Simulation summary

FeRh₃Al₄ (P4/mmm, no. 123)
functional: r2SCAN
remark: the magnetic order is undecided
largest atomic magnetic moment: 1.98 μ_B
μ_0M_s: 0.06 T
absolute spin polarisation at the Fermi level: 2 %
E(lowest non-FM order) − E(FM): -7 meV per magnetic atom

Mn₂Si (I4/mmm, no. 139)
functional: r2SCAN
largest atomic magnetic moment: 2.70 μ_B
μ_0M_s: 0.00 T
absolute spin polarisation at the Fermi level: 0.00 %
E(lowest non-FM order) − E(FM): -122 meV per magnetic atom

Fe5Co3 (Im-3m)
functional: r2SCAN
largest atomic magnetic moment: 2.96 μ_B
μ_0M_s: 2.43 T
absolute spin polarisation at the Fermi level: 9 %
E(lowest non-FM order) − E(FM): 219 meV per magnetic atom

LiNiAu6 (P4/mmm)
functional: r2SCAN
largest atomic magnetic moment: 0.69 μ_B
μ_0M_s: 0.00 T
absolute spin polarisation at the Fermi level: 0.00 %
E(lowest non-FM order) − E(FM): -18 meV per magnetic atom